According to GGA-PBEsol, Mo$_{3}$Ta$_{2}$Nb [Amm2] (remark: without LO-TO splitting) has a highest zone-center phonon of 249 cm⁻¹.

At the PET-OMAD-S (machine-learned potential) level, Pb$_{3}$SeTe$_{2}$ [P$\bar{3}$m1] (remark: without LO-TO splitting) shows a highest zone-center phonon of 116 cm⁻¹.

According to r²SCAN, 15R-SiC [R3m] (-1.6% uniaxial strain along [11-20]) (remark: without LO-TO splitting) has a highest zone-center phonon of 952 cm⁻¹. In the lab, unstrained SiC (15R, R3m) shows a highest zone-centre phonon of 965 cm⁻¹ (Raman).

According to r²SCAN, Hg$_{4}$PbTe$_{3}$Se$_{2}$ [C2/m] (remark: without LO-TO splitting) has a highest zone-center phonon of 140 cm⁻¹.

According to HSE06, AuLaO$_{3}$ [Ama2] (remark: without LO-TO splitting) has a highest zone-center phonon of 682 cm⁻¹.

According to SevenNet-0 (machine-learned potential), Ag$_{2}$Se [P$\bar{3}$m1] (remark: without LO-TO splitting) has a highest zone-center phonon of 104 cm⁻¹.

At the GGA-PBEsol level, LaYInZn [F-43m] (remark: without LO-TO splitting) shows a highest zone-center phonon of 136 cm⁻¹.

According to EAM (force field), NiPt$_{2}$W [I$\bar{4}$m2] (remark: doubtful: it relaxed to a cell whose proportions differ from the given one's by over 8%; without LO-TO splitting) has a highest zone-center phonon of 205 cm⁻¹.

According to GGA-PBEsol, Cd$_{2}$GaZr [I4/mmm] (on the lattice of ZrGaTl2) (remark: without LO-TO splitting) has a highest zone-center phonon of 163 cm⁻¹.

At the HSE06 level, Nb$_{2}$WC$_{2}$Si [P6$_{3}$/mmc] (remark: without LO-TO splitting) shows a highest zone-center phonon of 677 cm⁻¹.

According to r²SCAN, ZrHfFe$_{2}$Mn$_{2}$Si$_{4}$ [C222] (+1.8% shear strain between [010] and [001]) (remark: without LO-TO splitting) has a highest zone-center phonon of 514 cm⁻¹.

At the HSE06+D3(BJ) level, SnZr$_{2}$S$_{5}$Se [P3m1] (at 3 GPa) (remark: without LO-TO splitting) shows a highest zone-center phonon of 384 cm⁻¹.